With r2SCAN, we obtain for a (001)-oriented surface of BaLaCuS₃ in #62 (outermost layer Ba, subsurface S, from the bulk band edges) a valence band maximum below the vacuum level of 2.77 eV.

With r²SCAN+U, we obtain for a (100)-oriented surface of Sr₂FeNbO₆ (strontium iron niobate) in #225 (outermost layer Sr₂O₂, subsurface FeNbO₄, from the bulk band edges) a valence band maximum below the vacuum level of 4.27 eV.

With r²SCAN+U, we obtain for a (010)-oriented surface of wolframite-type manganese molybdate in #13 (outermost layer 2 O, subsurface Mn, from the bulk band edges) a valence band maximum below the vacuum level of 5.96 eV.

Calculations on the (100) surface of Ba2Cu2ThS5 in C2/m (ending in Ba over S, from the bulk band edges) with HSE06 yield a valence band maximum below the vacuum level of 4.46 eV.

With HSE06, we obtain for the (110) surface of La4N2Se3 in C2/c (ending in LaN over Se, from the bulk band edges) a valence band maximum below the vacuum level of 4.70 eV.

Calculations on the (10-11) surface of In6TeO12 in R-3 (ending in InO2 over In, from the bulk band edges) with HSE06 yield a valence band maximum below the vacuum level of 8.05 eV.

With r2SCAN, we obtain for a (103)-oriented surface of stannite copper cadmium germanium sulfide (outermost layer Cu, subsurface S, from the bulk band edges) a valence band maximum below the vacuum level of 5.18 eV.

With r2SCAN, we obtain for a (201̄)-oriented surface of B-type gadolinium oxide (outermost layer O, subsurface O and 2 Gd, from the bulk band edges) a valence band maximum below the vacuum level of 6.16 eV.

With r²SCAN+rVV10, we obtain for a (101)-oriented surface of Sr₈Bi₄OF₂ in #139 (outermost layer SrO, subsurface Sr, from the bulk band edges) a valence band maximum below the vacuum level of 2.55 eV.

With HSE06, we obtain for a (110)-oriented surface of Ca₃CuIrO₆ in #15 (outermost layer O, subsurface Ca, from the bulk band edges) a valence band maximum below the vacuum level of 4.56 eV.

With r²SCAN+rVV10, we obtain for the (10-1) surface of YAgSn2Se4 in P2/m (ending in half a plane of AgSnSe2 over YSnSe2, from the bulk band edges) a valence band maximum below the vacuum level of 4.83 eV.

With r²SCAN+rVV10, we obtain for the (001) surface of Sr3AlAs3 in Cmce (ending in Sr over 2 Sr, from the bulk band edges) a valence band maximum below the vacuum level of 3.54 eV.

Calculations on a (110)-oriented surface of ZnGaAlTe₄ in #82 (outermost layer half a layer of GaTe₂, subsurface Te, from the bulk band edges) with HSE06 yield a valence band maximum below the vacuum level of 6.09 eV.

Calculations on a (101̄1)-oriented surface of Ca₁₀(PO₄)₆Te in #147 (outermost layer O (out of CaO₂), subsurface Ca (out of CaO), O (out of CaO), O, PO, CaO (out of CaO₂) and PO₂, from the bulk band edges) with HSE06 yield a valence band maximum below the vacuum level of 5.91 eV.

Calculations on a (100)-oriented surface of SrHfVO₅ in #15 (outermost layer O, subsurface O and SrHfVO, from the bulk band edges) with HSE06 yield a valence band maximum below the vacuum level of 5.36 eV.

With HSE06, we obtain for the (100) surface of Ba3AlAs3 in Cmce (ending in 2 Ba over 2 As, from the bulk band edges) a valence band maximum below the vacuum level of 3.21 eV.

With r2SCAN, we obtain for a (011̄1)-oriented surface of Ba₃SrTa₂O₉ in #164 (outermost layer Ba, subsurface O, from the bulk band edges) a valence band maximum below the vacuum level of 4.12 eV.

With HSE06, we obtain for the (10-1) surface of AgHgVO4 in C2 (ending in O over O, from the bulk band edges) a valence band maximum below the vacuum level of 7.44 eV.

With HSE06, we obtain for a (110)-oriented surface of CuGaTeS in #9 (outermost layer Cu, subsurface Te, from the bulk band edges) a valence band maximum below the vacuum level of 5.49 eV.

With r2SCAN, we obtain for the (110) surface of alpha-P3N5 in C2/c (ending in half a plane of P2N4 over P, from the bulk band edges) a valence band maximum below the vacuum level of 6.33 eV.

Calculations on the (011) surface of BaNd2NiO5 in Immm (ending in half a plane of Ba over O, from the bulk band edges) with HSE06 (remark: 4f levels left out) yield a valence band maximum below the vacuum level of 3.66 eV.

With r2SCAN, we obtain for a (102)-oriented surface of CuTaS₃ in #62 (outermost layer Cu, subsurface S, S, S, Ta, Ta, S and Cu, from the bulk band edges) a valence band maximum below the vacuum level of 5.28 eV.

Calculations on a (100)-oriented surface of Ga₂GeO₄ in #40 (outermost layer half a layer of GeO, subsurface O, from the bulk band edges) with r2SCAN yield a valence band maximum below the vacuum level of 7.09 eV.

With r²SCAN+rVV10, we obtain for a (112̄)-oriented surface of C₁₀H₈Br₄CdN₂ in #14 (outermost layer HBr (out of HBr₂), subsurface N, from the bulk band edges) a valence band maximum below the vacuum level of 6.54 eV.